Calculated properties

luzonite Ga3AlAs4, Co incorporated on the Ga sublattice (Co_Ga), an ordered alloy by HSE (remark: a further charge may be stable; this method missed its lab check) -> most positive stable charge state 0.00 e, lower limit of the stable charge states -1 e